First-principles data

## Ag3Ga2, film with its surfaces parallel to the (0001) planes, about 11 Å thick, with Sn for the outermost Ga
DFT-LDA results
remark: doubtful: the cells may differ in a second way, such as a distortion that only some of them made, so their differences needn't come from the stated change
electronic DOS in a window of about ±0.2 eV centered on the Fermi energy: 0.360 states/eV per atom

## AuCu (Pm-3m, cubic), (110) surface, 6.5 Å film
rev-vdW-DF2 results
remark: doubtful
work function: 5.28 eV